| formula | symmetry | system | theory | remark | result |
|---|---|---|---|---|---|
| Pd2Si (palladium silicide) | P-62m | Ca_Pd, most stable of the symmetry-inequivalent sites, chemical-potential limits from the pure elements or the onset of spontaneous vacancies, other compounds neglected | DFT (r2SCAN) | not checked against measurements | solution energy of Ca under Pd-rich conditions, relative to bulk Ca 0.03 eV; solution energy of Ca under Si-rich conditions, relative to bulk Ca -1.01 eV |
| IrSi | Pnma | F trapped at a vacancy of Si, F next to 4 Ir, including the vacancy's formation, F taken from HF with release of H2, removed Si referred to the pure element | DFT (r2SCAN) | not checked against measurements | solution energy E_sol excluding zero-point energy 4.60 eV; solution energy E_sol including zero-point energy 4.52 eV |
| ZrB2 (zirconium diboride) | P6/mmm | Sn_B | optB86b-vdW on r²SCAN geometries | not checked against measurements; may not be converged with the cell's size | heat of solution of tin (references: bulk Sn and bulk B) 6.83 eV |
| RhAl (rhodium aluminide) | Pm-3m | bound P–vacancy pair, with the vacancy on the Al site,, P adjacent to 8 Rh and 6 Al, including the cost of creating the vacancy, PH3 as P source with H2 as by-product, elemental reservoir for the removed Al | r²SCAN+rVV10 on rescaled r²SCAN geometries | not checked against measurements | solution energy E_sol excluding zero-point energy 2.60 eV; dissolution energy with r2SCAN zero-point correction 2.40 eV |
| NbC | Fm-3m | Cd on C's site, rich limits set by the pure elements or spontaneous vacancies, ignoring other compounds | optB86b-vdW on r²SCAN geometries | not checked against measurements | solution energy of Cd under Nb-rich conditions, relative to bulk Cd 5.81 eV; solution energy of Cd under C-rich conditions, relative to bulk Cd 5.93 eV |
| Ni atom inserted into amorphous SiBCN containing 8% H | - | charge state +1, EF at midgap, averaged over the lowest-energy site of each cell | HSE06 on r²SCAN geometries | not checked against measurements; the glass is a bond-switching model; the guest binds to a flaw of the glass in some cells; charge or spin leaves the guest in some cells; the glass settled further in some cells | dissolution energy with respect to a free Ni atom -3.26 eV |
| amorphous GeSe | - | one H2 molecule, at one cell's lowest site, centred 2.78 Å from the nearest atom of the undisturbed glass, closest contact H to Se 2.73 Å | r²SCAN on r²SCAN+rVV10 geometries | not checked against measurements; a learned potential made the glass | incorporation energy relative to the isolated gas species (negative if bound) 0.12 eV |
| Ti2AlN | P63/mmc | Ta_Al | PBEsol on r²SCAN geometries | not checked against measurements | heat of solution of tantalum (references: bulk Ta and bulk Al) 1.36 eV |
| interstitial Ag atom in organosilicate glass (SiCOH) with a single methyl group per Si | - | charge state +1, EF at midgap, averaged over the lowest-energy site of each cell | DD-PBE0 on r²SCAN geometries | not checked against measurements; the glass is a bond-switching model | dissolution energy with respect to a free Ag atom -0.79 eV |
| TiSi2 | Cmcm | interstitial I, most stable site, I takes a site of Si and pushes that atom out, I next to 6 Ti and 9 Si, host Si displaced off the lattice sites, I taken from I2 gas | PBEsol on rescaled r²SCAN geometries | not checked against measurements; the lowest interstitial has a host atom off its site, which may take a high barrier to reach; the small cell strains the interstitial, raising its energy | solution energy E_sol excluding zero-point energy 8.30 eV; dissolution energy with r2SCAN zero-point correction 8.32 eV |
| an extra Ru atom in amorphous MoN | - | relaxed from the largest voids, mean over sites | PBEsol on r²SCAN geometries | not checked against measurements; a learned potential made the glass | incorporation energy with respect to bulk Ru 0.83 eV |
| an extra V atom in amorphous TiB2 | - | relaxed from the largest voids, mean over sites | DFT (r2SCAN) | not checked against measurements; a learned potential made the glass; the glass settled further at some sites | incorporation energy with respect to bulk V -1.13 eV |
| interstitially incorporated V in amorphous Pd80Si20 | - | relaxed from the largest voids, site-averaged | RPBE on r²SCAN geometries | not checked against measurements; a learned potential made the glass | incorporation energy with respect to bulk V 0.28 eV; saddle-point energy of the lowest-barrier hop relative to bulk V 1.09 eV |
| interstitially incorporated Co in amorphous Al2SiO5 | - | charge state +1, EF at midgap, averaged over the lowest-energy site of each cell | DFT (r2SCAN) | not checked against measurements; a learned potential made the glass | incorporation energy with respect to bulk Co 1.57 eV; dissolution energy with respect to a free Co atom -3.06 eV |
| IrO2 (iridium oxide) | P42/mnm | S_i, kick-out geometry (lowest energy), S in the O site with the ejected O nearby, 1 O neighbours of S, host O moved off lattice positions, S2(g) reference | DFT (r2SCAN) | not checked against measurements | solution energy E_sol excluding zero-point energy 3.73 eV; solution energy E_sol including zero-point energy 3.81 eV |
| TiTaN2 | I41/amd | Sb on Ti's site, an ordered alloy | optB86b-vdW on r²SCAN geometries | not checked against measurements | heat of solution of antimony (references: bulk Sb and bulk Ti) 8.06 eV |
| Nb2N | P-31m | interstitial Mg | RPBE on r²SCAN geometries | not checked against measurements | heat of solution of Mg from bulk magnesium 6.57 eV |
| interstitially incorporated Ge in amorphous Ru80P20 | - | relaxed from the largest voids, site-averaged | DFT (r2SCAN) | not checked against measurements; a learned potential made the glass | incorporation energy with respect to bulk Ge 0.25 eV |
| TaSi2 | P6222 | interstitial Pd | optB86b-vdW on r²SCAN geometries | not checked against measurements | heat of solution of Pd from bulk palladium 2.91 eV |
| amorphous SiBCN with 8% H (modelled as Si28B24N54C8H10) | - | one Xe atom, at one cell's lowest site, centred 2.94 Å from the nearest atom of the undisturbed glass, closest contact Xe to H 2.95 Å | r²SCAN on r²SCAN+rVV10 geometries | not checked against measurements; the glass is a bond-switching model | incorporation energy relative to the isolated gas species (negative if bound) -0.18 eV |
| W2C (ditungsten carbide) | P-31m | Au_W | optB86b-vdW on r²SCAN geometries | not checked against measurements | heat of solution of gold (references: bulk Au and bulk W) 2.64 eV |
| CoSi2 (cobalt disilicide) | Fm-3m | La_Si, chemical potentials bounded by the elemental phases or spontaneous vacancy formation, competing compounds not considered | DFT (r2SCAN) | not checked against measurements | solution energy of La under Co-rich conditions, relative to bulk La 2.84 eV; solution energy of La under Si-rich conditions, relative to bulk La 3.45 eV |
| interstitially incorporated Ru in amorphous GeO2 | - | charge state +1, EF at midgap, averaged over the lowest-energy site of each cell | DFT (r2SCAN) | not checked against measurements; a learned potential made the glass | incorporation energy with respect to bulk Ru 2.11 eV; dissolution energy with respect to a free Ru atom -4.16 eV |
| extra Rh atom in densified amorphous SiO2 | - | charge state -1, EF at midgap, averaged over the lowest-energy site of each cell | DFT (r2SCAN) | not checked against measurements; the glass is a bond-switching model | incorporation energy with respect to bulk Rh 5.12 eV; dissolution energy with respect to a free Rh atom -0.28 eV |
| Re (rhenium) | P63/mmc | F_i, lowest-energy site, F coordinated by 4 Re, F from HF with H2 released | r²SCAN+rVV10 on rescaled r²SCAN geometries | not checked against measurements | solution energy E_sol excluding zero-point energy 4.56 eV; dissolution energy with r2SCAN zero-point correction 4.54 eV |
| zirconium carbide (ZrC) | #225 | Mn on the C site | optB86b-vdW on r²SCAN geometries | not checked against measurements | Mn impurity formation energy, referenced to bulk Mn and diamond 5.88 eV |
| Ti2CN | I41/amd | Zn_i, alloy with ordered site occupancies | PBEsol on r²SCAN geometries | not checked against measurements | heat of solution of Zn from bulk zinc 7.98 eV |
| ZrSi2 | Cmcm | interstitial Al | optB86b-vdW on r²SCAN geometries | not checked against measurements | heat of solution of Al from bulk aluminum 2.53 eV |
| NbSi2 (niobium disilicide) | P6222 | In_i | optB86b-vdW on r²SCAN geometries | not checked against measurements; it pushes an atom of Si off its site | heat of solution of In from bulk indium 4.69 eV |
| an extra Y atom in amorphous Si3N4 | - | charge +1, Fermi level at mid-gap, mean over cells' lowest sites | DFT (r2SCAN) | not checked against measurements; a learned potential made the glass; the guest binds to a flaw of the glass in some cells; the glass settled further in some cells | incorporation energy with respect to bulk Y -1.95 eV |
| ScAl | Pm-3m | Ir_Al | PBEsol on r²SCAN geometries | not checked against measurements | heat of solution of iridium (references: bulk Ir and bulk Al) -1.07 eV |
| interstitially incorporated Ir in amorphous SnO2 | - | charge state -1, EF at midgap, averaged over the lowest-energy site of each cell | PBEsol on r²SCAN geometries | not checked against measurements; a learned potential made the glass; charge or spin leaves the guest in some cells | incorporation energy with respect to bulk Ir 1.42 eV; dissolution energy with respect to a free Ir atom -6.96 eV |